Task: estimate the DFT (r2SCAN) result for rhombohedral Zr2AsTe2 in R-3m, No. 166.
Answer: width of the photon-energy range with indefinite permittivity 0.09 eV, CIE 1976 a,b chroma 4, color coordinate L* 68, a* (CIE 1976 L*a*b*) 3, b* -2 and minimum plasma energy over polarizations 2.04 eV